Simulation summary

Task: estimate the HSE06 hybrid DFT result for cubic AuCuY2 in Fm-3m, #225.
Answer: atomic volume 22 Å3/atom

Q: What does HSE06 hybrid DFT give for BaCa2SrNb2O9 in P-3m1 (remark: doubtful: the cell and its end members may not have kept one structure)?
A: The formation energy referenced to the P-3m1 phases of Ba3SrNb2O9 and Ca3SrNb2O9 is 1.608 meV per atom.